Calculated properties

formula, method, remark, migration barrier of the Nb interstitial or interstitialcy (along [3-50]) [eV]
Nb diffusion along the Σ17 (530)[001] symmetric tilt grain boundary in bcc Mo, DFT (r2SCAN), this method missed its lab check; may depend on the cell's width, 2.13